{"compound": "clean GaN(11-20)", "system": "reaction C3H8(g) → CH(CH3)2* + H* (dissociative adsorption; CH(CH3)2 goes to the Ga atom and H to the N atom) at two bonded surface atoms (bare Ga and bare N), 1.14 nm² cell", "method": "HSE06-D3(BJ)//r2SCAN+rVV10", "remark": "its k-points omit Γ, so the gap may be too wide", "calculated E_LUMO − E_HOMO of the thin slab before the step (surface states counted) [eV]": 3.94, "ε_HOMO of the starting slab relative to the vacuum level [eV]": -6.65, "slab ε_LUMO referenced to the vacuum level (before reaction) [eV]": -2.70, "calculated energy gap of the thin slab including surface states at the reaction's saddle point [eV]": 3.53, "calculated band gap of the thin slab with adsorbed products (surface states included) [eV]": 3.39}
{"compound": "Al(CH₃)₂ on Al-terminated RuAl(100) with 14.9 F atoms per nm² preadsorbed", "system": "surface cell area 1.07 nm²", "method": "rev-vdW-DF2", "remark": "the surface itself rearranges", "net Bader charge of the adsorbate [e]": 0.95, "adsorbate-induced work function change [eV]": -0.45, "upper end of the adsorbate's harmonic vibrational spectrum [cm⁻¹]": 3013}
{"compound": "amorphous In-Ga mixed oxide with a molar In-to-Ga ratio of 2:1", "system": "H atom (of a hydroxyl; nearest O at 0.971 and 2.02 Å; its O has In at 2.16 Å (which has 5 O), In at 2.21 Å (6 O)) at interstitial H (charge -1; as a hydroxyl; nearest metals In at 2.8 Å, In at 2.9 Å, Ga at 2.9 Å, In at 3.0 Å and In at 3.1 Å)", "method": "HSE06 on r2SCAN geometries", "remark": "such values missed their lab check, which had only other elements; a learned potential made the glass; metals trap two of the electrons, and in HSE06 such forms are almost never as stable as charge +1; includes a lasting rearrangement of the glass", "quadrupolar coupling C_Q(²H) [MHz]": 0.278, "EFG tensor asymmetry": 0.04}
{"compound": "BN (boron nitride)", "space_group": "F4̄3m, no. 216", "system": "boron-site hafnium, charge state +1", "method": "HSE06 (partly with r2SCAN force constants) + T-matrix", "remark": "not checked against measurements; the defect's scattering is probably a little low; a charged defect's resonance can depend on the cell's size; from a small supercell, whose images affect the defect strongly", "lowest resonant phonon-scattering frequency, sharp or broad, from the scattering phase shifts [THz]": 3.5}
{"compound": "atomic O adsorbed on Al/Cu-terminated θ-CuAl2(101)", "method": "optB88-vdW//rev-vdW-DF2", "remark": "the same calculation in rev-vdW-DF2 missed its lab check", "formation energy relative to H₂O(g) and H₂(g) [eV]": -1.88}
{"compound": "the reaction Al(dmap)I* → AlI* + dmap* on Al-terminated Ni2Al3(10-11)", "system": "dmap: 1-dimethylamino-2-propoxide", "method": "RPBE//rev-vdW-DF2", "remark": "this method puts whole depositions too far uphill", "ΔrE for separately adsorbed species [eV]": -0.24}
{"compound": "diffusive transport of tantalum in the bulk of ruthenium", "method": "PBEsol", "remark": "the same calculation in r2SCAN missed its lab check", "migration energy of the Ta–vacancy pair on Ru sites [eV]": 2.44}
{"compound": "clean Al(111)", "system": "C atom (in C6H18N3Sn; bonded to 3 H and N; one of 6 alike) of reacted Sn(NMe2)4 (split into C6H18N3Sn (on Al) and C2H6N (on Al)), adsorbate coverage of 0.91 per nm²", "method": "r2SCAN ΔSCF on r2SCAN+rVV10 geometries", "remark": "not checked against measurements; other products may be lower", "Fermi-referenced carbon 1s binding energy plus the adsorbate-free surface's work function, minus the 1s binding energy of carbon bonded to 3 H and N in gaseous Sn(NMe2)4 [eV]": -1.46, "C 1s initial-state CLS (vs. C bonded to 3 H and N in gas-phase TDMASn, adsorbate-free surface work function added) [eV]": 0.62, "final-state (screening) part of the C 1s shift (relative to C bonded to 3 H and N in gaseous Sn(NMe2)4, after adding the adsorbate-free surface's work function) [eV]": -2.08}
{"compound": "clean Mo(110)", "system": "band of the C-H stretch of CH bonded to two C, Mo and Pt (mixed with the C-H stretch of CH bonded to two C and three Mo; one mode per cell) at the reacting site after the step Pt(MeCp)Me3 → Pt(MeCp)Me2* + Me*, cell area 1.1 nm²", "method": "r2SCAN+rVV10", "remark": "other bonds also changed, which the equation doesn't show; the product may have lower forms", "mean bond distance of the stretching bonds [Å]": 1.095, "Cartesian IFC between the bonded atoms in the bond direction [eV/Å²]": 30.0, "fraction of the band's vibrational character from the assigned motion [%]": 77}
{"compound": "pristine NiSi(010) in the Pnma setting with b as the smallest lattice parameter", "system": "Ti atom (bonded to 4 O, and to 2 Ni of the surface) of intact adsorbed Ti(OMe)4, adsorbate coverage of 0.89 per nm²", "method": "r2SCAN+rVV10", "remark": "the thin slab distorts; the surface is metastable, as it has a lower form; partly dissociated, with a bond stretched by over 18%", "minimum bond distance r_min(Ti–O) [Å]": 1.77, "largest bond length d(Ti–O) [Å]": 2.21, "shortest Ti(adsorbate)–Ni(surface) bond length [Å]": 2.36, "d_max(Ti–Ni) to the surface [Å]": 3.23, "perpendicular height above the outermost heavy atom of the adsorbate-free substrate [Å]": 1.6}
{"compound": "TiN(001)/m-ZrO₂(010)/TiN(001) stack with 5.5 extra O atoms per nm²", "system": "N atom (bonded to 1 B at 1.44 Å and 5 Ti at 2.12 to 2.43 Å; bonded to the added B; in the electrode's outer plane) at interstitial B (1.2 Å outside the electrode's outer plane) in a stack", "method": "r2SCAN", "remark": "one small model of the interface; includes a wider rearrangement of the stack", "ground-state net Bader charge on the nitrogen atom [e]": -2.02}
{"compound": "amorphous Al₂O₃/amorphous InGaZnO₄ heterostructure", "system": "In atom (bonded to 4 O at 2.07 to 2.31 Å and 1 S at 2.46 Å; bonded to the added S; 1.2 Å into the amorphous InGaZnO4 from the interface) at an O vacancy with added S (charge 0; 0.3 Å into the amorphous Al2O3 from the interface) in a stack", "method": "HSE06", "remark": "one small model of the interface; includes a wider rearrangement of the stack", "indium partial atomic charge (IAO scheme, ground state) [e]": 1.14}
{"compound": "Si(100)-2×1 fully terminated by H–Si–Si–H dimers", "system": "reaction Si-H* + SiH2(NMe2)2 → Si-SiH2(NMe2)* + HNMe2 (ligand exchange on a hydrogen-ended surface), 1.18 nm² supercell", "method": "RPBE//r2SCAN+rVV10", "remark": "not checked against measurements", "E_ads before reaction (negative = bound) [eV]": 0.49, "E_rxn (non-interacting reactants to non-interacting products) [eV]": 0.41}
{"compound": "clean GaAs(110) surface", "system": "reaction Ga(CH3)3(g) → Ga(CH3)2* + CH3* (dissociative adsorption; Ga(CH3)2 goes to the As atom and CH3 to the Ga atom) at two bonded surface atoms (bare Ga and bare As), 1.35 nm² surface cell", "method": "RPBE//r2SCAN+rVV10", "remark": "not checked against measurements", "reactant adsorption energy (negative if bound) [eV]": 0.22}
{"compound": "SnF4(001)", "system": "reaction Sn(OCH3)3* + F* + Si(CH3)3(OCH3)(g) → Sn(OCH3)4* + SiF(CH3)3(g) at a top Sn atom (originally bonded to 6 F), 1.65 nm² cell", "method": "HSE06-D3(BJ)//r2SCAN+rVV10", "remark": "not checked against measurements; a state may be metastable", "reaction energy of ligand uptake [eV]": 0.13}
{"compound": "SiH₂I₂* → SiHI₂* + H* step on CsCl-type RuSi(110) with Ru/Si termination and a tmm precoverage of 2.1 nm⁻²", "system": "0.97 nm² cell, tmm: trimethylenemethane", "method": "harmonic transition-state theory on rev-vdW-DF2", "remark": "this method missed its lab check on clean surfaces' barriers; the surface itself rearranges; the layer rearranges into a higher form than its reference, and a lower one may exist; it may split as it lands; the barrier may be too low, as DFT didn't follow the whole path", "log10 of the rate constant of the forward reaction in s⁻¹ at 200 °C": 12.2, "log10 of the rate constant of the forward reaction in s⁻¹ at 300 °C": 12.3, "log10 of the rate constant of the forward reaction in s⁻¹ at 400 °C": 12.4}
{"compound": "Rh(cyclo[CCHCHCHCH]) adsorbed on Al/Rh-terminated RhAl(110) precovered with 4.9 AlCl per nm²", "system": "surface cell area 1.01 nm²", "method": "rev-vdW-DF2", "remark": "this method missed its lab check on clean surfaces; an adsorbed state may be short-lived", "E_f [reference phases: Rh(s), CH₄(g), H₂(g)] [eV]": 4.86, "change in adsorbate binding energy from the clean surface (positive = weakened, negative = strengthened) [eV]": -1.41}
{"compound": "cerium-doped HfO₂ in the polar Pca2_1 phase, Ce on 12.5% of cation sites", "system": "film orientation (111), biaxial strain -2%, one Hf₂₈Ce₄O₆₄ SQS, switching path: uniform, polar ↔ spacer layer swap", "method": "HSE06 on r2SCAN+rVV10 geometries", "calculated E_gap (at the transition state) [eV]": 4.07}
{"compound": "(0001)-oriented hexagonal La₂O₃ with a hydroxylated surface (OH coverage: 10.0 nm⁻²)", "system": "band of the Hf-O stretch of O bonded to Hf and three La (mixed with the skeletal bend at La bonded to eight O; one mode per cell) at the reacting site after the step O-HfCl3* + H2O → O-HfCl2(OH)* + HCl (earlier: HfCl4 binds at O-H and loses Cl as HCl), cell area 1.2 nm²", "method": "rev-vdW-DF2", "remark": "one of several forms of this termination; the product may have lower forms", "mean bond distance of the stretching bonds [Å]": 1.974}
{"compound": "amorphous Ga-Zn mixed oxide with a molar Ga-to-Zn ratio of 1:5", "system": "metal with a share of the trapped electrons at an O vacancy holding one H (charge -1; with two electrons trapped on metals)", "method": "HSE06 on r2SCAN geometries", "remark": "such values missed their lab check; a learned potential made the glass; some sites may ionize in a larger cell; some sites aren't minima in HSE06; most sites are probably less stable than at charge +1", "size of the quadrupole coupling C_Q of ⁶⁷Zn, mean over the 19 sites where it's bonded to 3 O [MHz]": 19.2}
{"compound": "Si₂Cl₆* splitting into 2 SiCl₃* on Si-terminated TaSi₂(101̄2) precovered with 5.2 I per nm²", "system": "surface cell area 1.53 nm²", "method": "harmonic transition-state theory on r2SCAN+rVV10//rev-vdW-DF2", "remark": "the same calculation in rev-vdW-DF2 missed its lab check on clean surfaces' barriers; only an estimate, as no saddle converged; may be too fast, as any rise to the separated fragments isn't counted", "log10 of the rate constant of the forward reaction in s⁻¹ at 200 °C": -12.7, "log10 of the rate constant of the forward reaction in s⁻¹ at 300 °C": -8.0, "log10 of the rate constant of the forward reaction in s⁻¹ at 400 °C": -4.7, "log10(reaction probability per collision from the gas) at 300 °C, site blocking by the layer ignored": -20.1}
{"compound": "SiIOC(CH3)(CHC(CH3)(O)) adsorbed on Sc/Si-terminated ScSi(010) (axes c < a < b)", "method": "rev-vdW-DF2", "remark": "some starts fell apart, so it may be short-lived", "d_min(C–Sc), adsorbate C to surface Sc [Å]": 2.43, "d_min(O–Sc), adsorbate O to surface Sc [Å]": 2.01, "shortest bond from adsorbate Si to surface Si [Å]": 2.47, "d_min(Si–Sc), adsorbate Si to surface Sc [Å]": 2.60, "d_min(I–Sc), adsorbate I to surface Sc [Å]": 2.92, "longest C-C bond length in the adsorbate [Å]": 1.52}
{"compound": "quartz (silica)", "space_group": "P3₂21, no. 154", "system": "lithium interstitial paired with silicon-site tin, lowest-energy configuration for each charge state", "method": "HSE06", "remark": "the supercell may bias an open shell's anisotropy; not checked against measurements", "formation energy relative to the unstrained crystal at -1.5% hydrostatic volume strain, defect charge 0 [meV]": 109, "formation energy relative to the unstrained crystal at +1.5% hydrostatic volume strain, defect charge 0 [meV]": -106, "formation energy at -2% (001) biaxial strain relative to the unstrained crystal, q = 0 [meV]": 281, "strain-induced shift in formation energy for the lowest-energy defect orientation, uniaxial stress along [100], -1% strain, q = 0 [meV]": 36, "strain-induced shift in formation energy for the lowest-energy defect orientation, uniaxial stress along [100], +1% strain, q = 0 [meV]": -126}
{"compound": "hydroxyl-covered m-HfO₂(1̄11) with terminal OH at 2.3/nm², bridging OH at 2.3/nm² and H₂O at 2.3/nm²", "system": "Hf atom (bonded to 4 N, and to O of the surface) of intact adsorbed Hf(NMe2)4, adsorbate coverage of 0.76 per nm²", "method": "HSE06 ΔSCF on r2SCAN+rVV10 geometries", "remark": "not checked against measurements; at best metastable, as a reacted form is lower; a bond of the surface opens; less sure for a transition metal in a compound", "XPS chemical shift of Hf 4f7/2 with respect to Hf bonded to 4 N in TDMAHf vapor [eV]": 0.04}